We ran MACE-MPA-0 (machine-learned potential) on PdPtZnTe₆ (P312) and found that its bulk modulus B0 is 48 GPa.

We ran hybrid DFT (HSE06) on V₂Cu₃Pd₃ (Fmmm) and found that its bulk modulus B0 is 129 GPa.